* Fe2PtAl3(101) slab (P4/mmm), 11.0 Å film: DFT (PBEsol) electron work function 4.02 eV
* K2InBiCl6 (R3): DFT (r2SCAN) theoretical widest gap in the density of states around EF 2.682 eV, theoretical E_LUMO − E_HOMO 2.682 eV
* Mo3RuIrPt (Amm2), neutral Va_{Ru} (site 2 of 2), 36-atom cell, from the pure elements: N12 (remark: doubtful: it includes the strain energy of another functional's geometry) energy of formation 3.49 eV
* La2ZnSi (P21/m), (010) surface, 6.2 Å film: DFT (PBEsol) theoretical E_gap 0.00 eV
* BaGa2SiSe6 (P1), neutral Ga vacancy (site 2 of 2), 30-atom cell: PBEsol+SOC total spin moment ms of the cell 0.990 μ_B, maximum local spin moment 0.294 μ_B, maximum absolute local orbital moment 0.016 μ_B
* Ag2CdBr4 (Fmm2): hybrid DFT (HSE06) cell parameter a 8.909 Å, lattice constant b 8.904 Å, cell parameter along the c axis 12.06 Å, crystal density 4.497 g cm⁻³, nearest-neighbor distance averaged over all atoms 2.656 Å, average distance d_avg from Cd to the 4 nearest atoms 2.630 Å
* Ta6CoC3S6 (C2/m), neutral Va_{S} (site 2 of 2), 32-atom cell: HSE12 total spin moment ms of the cell 4.019 μ_B, maximum local spin moment 1.904 μ_B
* Ta2PdC (R-3m), neutral Va_{C}, 28-atom cell: r²SCAN+SOC D(E) averaged from about 0.4 eV below to about 0.4 eV above EF 0.548 states/eV per atom
* Ba2Zr6O13 (C2/m), neutral Ba-on-Zr antisite (site 2 of 3), 42-atom cell: DFT (PBEsol) D(E) averaged from about 0.4 eV below to about 0.4 eV above EF 0.143 states/eV per atom
* Hg6Zn5CdSe4Te8 (Fmm2): hybrid DFT (HSE06) (remark: doubtful: it includes the strain energy of another functional's geometry) ΔH_mix relative to Hg3Zn3Se2Te4 (Pmm2) and Hg3Cd3Se2Te4 (Pmm2) 2.645 meV atom⁻¹
* Pt3AuSb8(0001) slab (R-3), 7.5 Å film: DFT (PBEsol) electron work function 4.67 eV
* CoGe (Pnma), (001) surface, 9.1 Å film: optB86b-vdW D(E) averaged from about 0.2 eV below to about 0.2 eV above EF 0.775 states/eV per atom
* Hf2TaNi(110) slab (P4/mmm), 13.2 Å film: DFT (PBEsol) D(E) averaged from about 0.2 eV below to about 0.2 eV above EF 0.935 states/eV per atom
* Sr2MgZn, thin (110)-oriented layer, about 8 Å thick, with Ga for the outermost Mg: DFT (PBEsol) electron work function 2.88 eV
* PtPd3Au2 (P4/mmm): vdW-DF3-opt1 theoretical E_gap 0.00 eV
* NiAs-type aluminium phosphide (P63/mmc), Co_{Al}, 1 in 18: hybrid DFT (HSE06) D(E) averaged from about 0.4 eV below to about 0.4 eV above EF 0.092 states/eV per atom